compound; space group; system; method; e²qQ/h (⁹¹Zr) [MHz]; spin-up minus spin-down electron count in the atom's Voronoi cell [electrons]
monoclinic ZrO2; P21/c; N on O's site, charge +2, spin 1/2, on the O site with 3 Zr at a mean 2.09 Å, about C1 symmetry, nucleus: Zr with 6 O at 2.06 to 2.27 Å and 1 N at 2.26 Å, 2.26 Å from the atom with the most spin; r2SCAN on HSE06 geometries; 21.0; -0.006